DFT results

Compound	Symmetry	System	Functional	Film thickness t between the outermost non-hydrogen atom centers [Å]	d_min (non-H atoms only) [Å]
diamond cubic Si	Fd-3m	(001) surface, 21.8 Å film, hydrogen-capped	PBEsol	20.34	2.342
SiGe	Pmma	(001) surface, 22.2 Å film, hydrogen-capped	PBEsol	20.67	2.368
SnGe	F-43m	(110) surface, 4.4 Å film, hydrogen-capped	PBE	2.132	2.642
diamond-cubic germanium	-	(110) surface plane, hydrogen-terminated film, 18.3 Å thick	r2SCAN	15.96	2.435